CuAuZn2 (Pmmn); r2SCAN; states at Fermi level with spin-orbit coupling: 0.26 per eV per atom
Ba3Au4In4 (I-43m); r2SCAN; states at Fermi level with spin-orbit coupling: 0.78 per eV per atom
Sr2PuHfN4 (P2/m); r2SCAN; states at Fermi level with spin-orbit coupling: 0.016 per eV per atom
HfNiRh2 (P4/mmm); r2SCAN; states at Fermi level with spin-orbit coupling: 0.78 per eV per atom; cohesive energy with spin-orbit coupling: 5.97 eV/atom
ZrHg3 (Pm-3m); r2SCAN; states at Fermi level with spin-orbit coupling: 0.80 per eV per atom
Sc2MgAu4Sn (R-3m); r2SCAN; states at Fermi level with spin-orbit coupling: 0.49 per eV per atom
Ba2Au6GaBi (C2/m); r2SCAN; states at Fermi level with spin-orbit coupling: 0.46 per eV per atom
BaLa2Te3 (P-3m1); r²SCAN+rVV10; states at Fermi level with spin-orbit coupling: 0.47 per eV per atom
Hf2CSb (P63/mmc); r2SCAN; states at Fermi level with spin-orbit coupling: 0.43 per eV per atom
BaTeSe3 (P21/c); r²SCAN+rVV10; states at Fermi level with spin-orbit coupling: 0.18 per eV per atom
LaPt4In6 (I-42m); r2SCAN; states at Fermi level with spin-orbit coupling: 0.18 per eV per atom
HfNbSnC (P63mc); r2SCAN; states at Fermi level with spin-orbit coupling: 0.57 per eV per atom
Cr5Te4Se4 (C2/m); r2SCAN; states at Fermi level with spin-orbit coupling: 0.26 per eV per atom
La2Au3Ga (Pmm2); r2SCAN; states at Fermi level with spin-orbit coupling: 0.58 per eV per atom
V2Rh3Pt3 (Pm); r2SCAN; states at Fermi level with spin-orbit coupling: 0.82 per eV per atom; cohesive energy with spin-orbit coupling: 5.54 eV/atom
HfFe2Al10 (Cmcm); r2SCAN; states at Fermi level with spin-orbit coupling: 0.23 per eV per atom; cohesive energy with spin-orbit coupling: 4.18 eV/atom
Hf2Ni3Al (P63/mmc); r2SCAN; states at Fermi level with spin-orbit coupling: 0.80 per eV per atom; cohesive energy with spin-orbit coupling: 5.44 eV/atom
Y6CTe3Se2 (C2/m); r²SCAN+rVV10; states at Fermi level with spin-orbit coupling: 0.40 per eV per atom
Ba2Pd12Bi7 (P-3); r2SCAN; states at Fermi level with spin-orbit coupling: 0.50 per eV per atom
HoAu (Cmcm); r2SCAN; states at Fermi level with spin-orbit coupling: 0.63 per eV per atom
Ir2VGa (I4/mmm); r2SCAN; states at Fermi level with spin-orbit coupling: 0.59 per eV per atom
Rb2YNp3O12 (C2/m); r2SCAN; states at Fermi level with spin-orbit coupling: 0.55 per eV per atom
Zr2WMn3 (R-3m); r2SCAN; states at Fermi level with spin-orbit coupling: 0.59 per eV per atom; cohesive energy with spin-orbit coupling: 4.82 eV/atom
PaPdCu4 (F-43m); r2SCAN; states at Fermi level with spin-orbit coupling: 0.60 per eV per atom